Computed values

| crystal | space group | system | method | avg. lattice thermal conductivity (LTC) at 600 K with the r2SCAN meta-GGA [W m-1 K-1] | κ_lat along the lowest-conductivity axis (T = 600 K, BTE, r²SCAN) [W m-1 K-1] | lattice thermal conductivity anisotropy ratio κ_max/κ_min at 600 K (BTE, r2SCAN) | average relative linewidth ⟨Γ/ω⟩ at 600 K from the r2SCAN phonon Boltzmann equation [%] | off-diagonal fraction κOD/κL at 600 K (BTE, r2SCAN) [%] |
|---|---|---|---|---|---|---|---|---|
| NbO(PO4) | Imm2 | temperature: 600 | Boltzmann equation in r²SCAN | 4.6 | 3.83 | 1.34 | 3.1 | 8 |